a (311)-oriented platinum surface (4.7 Å film) was studied in r²SCAN, where its theoretical band gap Eg equals 0.00 eV. In the lab, bulk Pt (Fm-3m) shows a band gap of 0 eV (a metal, no gap). a (010)-oriented YSc₅P₆ surface in C2/m (11.3 Å film) was studied in GGA-PBEsol, where its theoretical band gap Eg equals 0.00 eV. Within HSE, a (110)-oriented Y₂NiZn surface in P4/mmm (9.7 Å film) is found to have a theoretical band gap Eg of 0.00 eV. Within GAM, a (110)-oriented ZrTi₃V₂C₆ surface in C2/m (8.7 Å film) is found to have a theoretical band gap Eg of 0.00 eV.